C on Si's site next to Sc on Si's site in 4H-SiC (space group P63mc) (4H polytype, charge 0, spin 1/2, on the hexagonal site of Si and the quasi-cubic site of Si, about Cs symmetry, nucleus: C with 4 Si at 1.88 Å, 2.9 Å from the atom with the most spin, mean of 2 alike) was studied in DD-PBE0 on HSE06 geometries, where its isotropic ¹³C hyperfine coupling constant equals 17.5 MHz, its ¹³C anisotropic hyperfine parameter b (A∥ = a + 2b) equals 5.17 MHz and its atomic spin population (Voronoi partitioning) equals 0.047 electrons.
Ga on C's site in C (space group Fd-3m) (charge +1, spin 1, about C3v symmetry, nucleus: C with 4 C at 1.52 to 1.55 Å, 2.34 Å from the atom with the most spin, mean of 3 alike) was studied in PBEsol on HSE06 geometries (remark: probably depends on the cell's size), where its isotropic ¹³C hyperfine coupling constant equals 3.83 MHz, its ¹³C anisotropic hyperfine parameter b (A∥ = a + 2b) equals 1.75 MHz and its atomic spin population (Voronoi partitioning) equals 0.026 electrons.